First-principles data

formula  space group  theory  B_0 [GPa]
orthorhombic CoAl3  Cmcm, #63  SevenNet-0 (machine-learned potential)  118
orthorhombic Ga4NP2Bi  Pmm2, #25  PET-OMat-S (machine-learned potential)  67
tetragonal MoNi3Zn2  P4/mmm, #123  PET-OMat-S (machine-learned potential)  171
cubic IrRhZnGa  F-43m, #216  PBEsol  229
rhombohedral BaMg2Au  R3m, #160  MACE-MPA-0 (machine-learned potential)  28
Cr3Bi2  R-3m  PBEsol  84
orthorhombic La2Pt2Hg  Immm, #71  HSE06  90
trigonal TiMo3C2P2  P3m1, #156  MACE-MPA-0 (machine-learned potential)  251
cubic SrCu4Ag  F-43m, #216  PET-MAD-S 1.6 (machine-learned potential)  73
monoclinic Ag4Cd2Si2SeS7  Pm, #6  PET-OMat-S (machine-learned potential)  53
W3Zn2CdGa6  Fmmm  PBEsol  160
rhombohedral InGa3AlAs5  R3m, #160  SevenNet-l3i5 (machine-learned potential)  57
orthorhombic SrGaAlTeSe3  Aem2, #39  PET-OMAD-S (machine-learned potential)  30
LaGaSe2  P21  HISS+SOC  56
tetragonal Ir5Co3  P4/mmm, #123  PBEsol  326
Sc2AuIn  P4/mmm  PET-MAD-S 1.6 (machine-learned potential)  76